r²SCAN+rVV10 predicts that the etch step (*O)SiF3 + HF(g) + NH3(g) → *OH + NH3(g) + SiF4(g) (HF breaking the last Si-O back bond, with NH3 as the proton's relay; once the site has reacted with 2 HF) on amorphous SiO2 surface with 4.1 OH nm⁻² (Si site, starting bonds (Å): F 1.57, F 1.57, F 1.57, O 1.59, cell 1.45 nm²) (remark: this method missed its lab check on barriers; a higher saddle may lie on the way; a lower path may exist; a structure isn't fully relaxed; one patch of a glass that a learned potential made; one site of one small amorphous model; the saddle covers only a later part of the step; the saddle may be that of another motion; the surface is metastable, as it has a lower form) has a relative energy of the transition state, with the separated reactants as zero of -0.87 eV.
r²SCAN on r²SCAN+rVV10 geometries predicts that the reaction Si-H + CH3OH → Si-OCH3 + H2 of one molecule with one Si-H bond in hydrogenated amorphous silicon carbide (SiC:H) with 42% H (modelled as Si40C44H60) (at one 1.5 Å bond picked for a low transition state and for a low product, with the attacked Si bonded to 1 H and 3 C, and the leaving H to 1 Si) (remark: barely checked against measurements; the glass is a bond-switching model; probably about 0.2 eV too low, to judge by coupled cluster on molecules) has a saddle-point energy (isolated molecule + pristine glass taken as zero) of 1.74 eV and a reaction barrier measured from the molecule's most stable state beside the bond of 1.58 eV.
rev-vdW-DF2 on r²SCAN+rVV10 geometries predicts that the reaction Hf-O + CH3OH → Hf-OCH3 + H-O of one molecule with one Hf-O bond in glassy HfSiO4 (local geometry of one 2 Å bond selected for an energetically low transition state: target Hf linked to 6 O, outgoing O to 1 Si and 1 Hf at 164° relative to the reacting bond) (remark: barely checked against measurements; a learned potential made the glass; other bonds change too; probably about 0.2 eV too low, to judge by coupled cluster on molecules; the search is unsure in glasses with a metal) has a saddle-point energy (isolated molecule + pristine glass taken as zero) of -0.35 eV.
PBE0-D3(BJ) on r²SCAN+rVV10 geometries gives the reaction Si-CH3 + H2S → Si-SH + CH4 of one molecule with one Si-CH3 bond in organosilicate glass (SiCOH) with one methyl group to three Si (modelled as Si30C10O55H30) (at one 1.84 Å bond picked for a low product, with the attacked Si bonded to 3 O and 1 C, and the leaving C to 3 H and 1 Si at angles of 110°, 111° and 112° to the bond) (remark: barely checked against measurements; the glass is a bond-switching model; probably about 0.2 eV too low, to judge by coupled cluster on molecules) a saddle-point energy (isolated molecule + pristine glass taken as zero) of 2.24 eV and a reaction barrier measured from the molecule's most stable state beside the bond of 2.72 eV.